r2SCAN+rVV10 run on Ga₂MnWO₈ (space group Cmmm, orthorhombic), neutral O vacancy (next to 2 Ga and 1 W), periodic cell with 24 atoms finished: total spin moment per cell = 8 μB, highest spin moment of any atom = 3.358 μB